Computed values

InGeTe2(10-11) surface (space group R-3m, No. 166), terminated by half a layer of In, with Te beneath by r2SCAN+rVV10 -> outer atoms move out from slab middle (In) 0.07 Å
spinel-type AlFe2O4 by DFT (r2SCAN) -> magnetisation 1.49 T, spin polarisation at Fermi level -100 %
Bi3AlO6 (space group Cmc21), (130) surface, ending in O over Bi, from the bulk band edges by DFT (r2SCAN) -> ionization potential 5.5 eV
CdAg2GeTe2Se2 (space group C2, No. 5), small hole polaron by r2SCAN+rVV10 (remark: no self-trapped carrier was found) -> trapping energy 0.00 eV
trirutile Ta2NiO6, one nickel and one tantalum atom with their lattice sites swapped, charge: 0 by r2SCAN+U -> energy to exchange two nearby atoms 0.83 eV
TaLaBa2O6 (space group C2/m, No. 12), V_Ta, optimal growth conditions for forming the defect by r2SCAN with HSE06 band edges (remark: further charges may be stable) -> formation energy with Fermi level in mid gap 3.85 eV
calcite-type ScBO3, V_Sc by r2SCAN with HSE06 band edges -> transition level above valence band (-2/-3) 2.27 eV, transition level below conduction band (-2/-3) 4.03 eV
FeSbS (space group P21/c), (001) surface, ending in Sb over S by DFT (r2SCAN) -> tensile surface stress averaged over directions 0.5 N/m
Sr4SbAsO (space group I4mm, No. 107), N_O by r2SCAN+rVV10 with HSE06 band edges (remark: further charges may be stable) -> transition level above valence band (0/-1) 0.31 eV, transition level below conduction band (0/-1) 1.44 eV
hexagonal Al4SiC4, Mg_Al, 2b site (1/3, 2/3, 0.3), under the growth conditions most favorable for the defect by r2SCAN with HSE06 band edges (remark: further charges may be stable) -> formation energy with Fermi level at valence band top (charge -1) 1.17 eV
CuLaBaS3(101) surface (space group Pnma, No. 62), Ba-terminated, with S, S and S beneath, from the bulk band edges by DFT (r2SCAN) -> electron affinity 1.7 eV
Mo3Mg4O12 (space group Pnma, No. 62), V_O⁰, 8d (0.02, 0.62, 0.28), O-rich chemical potentials by r2SCAN+U -> change of net moment 0.0 μB